Calculated properties

At the r2SCAN+rVV10 level, a (112)-oriented C12H7O3F surface (space group P-1, #2) shows a surface energy per unit area of 0.14 J/m^2.
According to rev-vdW-DF2, SiICl2 (space group P-1, #2) has a crystallographic density Dx of 2.84 g/cm3.
At the r²SCAN level, a (100)-oriented Zr2CuGe4 surface (space group Amm2, #38) shows a surface energy per unit area of 0.47 J/m^2.
According to HSE06, on rev-vdW-DF2's cells, PdThS2 (space group P3m1, #156) has a HSE06 Eg(ε∥ = +1%) − Eg(ε∥ = 0) of 13.7 meV.
According to r²SCAN, L12 ZrRh3 (space group Pm-3m, #221) has an E_f of -0.74 eV per atom.
According to HSE, Cr5(PO4)4 (space group P-1) has a computed Eg (direct) of 2.89 eV, a crystallographic density Dx of 3.53 g/cm3 and a formation energy with respect to competing phases of 22 meV/atom.
At the r²SCAN level, NaZnP (space group P4/nmm, #129) shows a magnetization M of 0.00 μB/atom.
At the r2SCAN+U level, MgFeCrO4 (space group Imma, #74) shows a crystallographic density Dx of 4.39 g/cm3 and a formation energy with respect to competing phases of 21 meV/atom.